Simulation summary

We ran r²SCAN on Mn2CoGe [Imm2] and found that its ωp is 2.40 eV, its rms Fermi velocity ⟨v_F²⟩^(1/2) is 2.17 ×10⁵ m/s, its product of electrical resistivity ρ and carrier mean free path λ is 21.2 ×10⁻¹⁶ Ω m², its lowest plasma frequency ωp is 1.22 eV, its ωp,max is 3.21 eV and its ρ0λ along the best axis is 12.7 ×10⁻¹⁶ Ω m².
When Ti5MnGa2 [I4/mmm] is calculated with r²SCAN, the Ti 3d orbital occupancy per atom is 2.9, the Ti 3d-band center vs. EF (occupied states) is -1.55 eV, the Mn 3d orbital occupancy per atom is 5.8, the Mn 3d-band center vs. EF (occupied states) is -1.86 eV, the Ga 4s orbital occupancy per atom is 1.2 and the Ga 4s-band center vs. EF (occupied states) is -6.89 eV.
We ran r2SCAN+rVV10 on C22H22Cl2S2 [P-1] and found that its electron band mass is 3.70 m0.
We ran r²SCAN on Ca2Zn5Ga [Cmcm] and found that its hyperbolic spectral bandwidth Δ(ħω) is 0.00 eV and its interband ε2 averaged over 800–2500 nm is 50.